DFT results

compound	space group	case	method	only stable charge state [e]
boron nitride	F-43m, #216	scandium-for-boron substitution	HSE06	0.00